DFT results

crystal, space group, case, theory, remark, result
Cu2 In3 Y3 (10-10), P-62m, thickness t = 19.4 Å, DFT (PBEsol), -, surface energy 1.45 J/m2
ordered GeS0.4Se0.4Te0.2 (010), Cm, thickness t = 7.8 Å, HISS+SOC, -, calculated smallest direct gap 1.565 eV
BaAuIn2Ge, I4mm, "Cd substituting for In, 1 in 10", r2SCAN meta-GGA, doubtful, substitution energy 0.19 eV
Ge3 Se4 (010), C2/m, thickness t = 5.6 Å, DFT (PBEsol), -, work function 4.68 eV
In1 La1 O4 Tl2, P2/m, -, r2SCAN meta-GGA, -, volume 17.4 Å³/atom
Al2 Sc1 Si1, P4/mmm, "Ni replacing Al, substitution level 1/16", HSE06 hybrid DFT, -, substitution energy -0.78 eV
ordered Mg0.2Cd0.8S0.6Te0.2Se0.2, Pm, -, HSE06 hybrid DFT, -, volume 27.6 Å³/atom
ThNAt, P4/nmm, -, MS0, doubtful: it includes the strain energy of another functional's geometry, formation energy -1.84 eV/atom
Co1 Nb1 Te2, Cmce, "two-dimensional structure, 1L nanosheet", rVV10, -, cleavage energy 0.50 J/m2
As2 Ba1 Mn1 O8, C2/m, "neutral O-site vacancy (site 1 of 3), 36 atoms per supercell, pure elements as reference", HSE06 hybrid DFT, not the ground state, formation energy 1.93 eV
Nb6 Ru7 Ta1 (110), C2/m, thickness t = 8.5 Å, HSE06 hybrid DFT, -, density of states within about 0.2 eV of the Fermi level 0.486 states/eV per atom
ordered LaAs0.5Sb0.5 (110), P4/mmm, thickness t = 12.6 Å, HSE06 hybrid DFT, -, calculated band gap 0.00 eV